Simulation summary

| Compound | Case | Method | Remark | Initial-state Zn 1s core-level binding energy shift relative to the Zn average in the defect-free film [eV] | Defect-induced initial-state shift in the Zn 1s binding energy of the same atom [eV] |
|---|---|---|---|---|---|
| a-InZnO (In:Zn = 1:3) | Zn atom (neighbours O at 1.97, 1.98 and 2.12 Å; H at 1.63 Å; nearest metal Zn at 2.93 Å; 1.63 Å from the defect) at interstitial H (charge -1; as H on metal; nearest metals Zn at 1.6 Å, Zn at 1.7 Å, Zn at 2.8 Å, Zn at 3.1 Å and Zn at 3.2 Å) | r2SCAN | not checked against measurements; a learned potential made the glass; usually not the lowest form at this charge; includes a lasting rearrangement of the glass; without the cell's charged background, about 0.2 eV higher per unit of positive charge; with the core hole its sign may differ | 0.54 | 0.74 |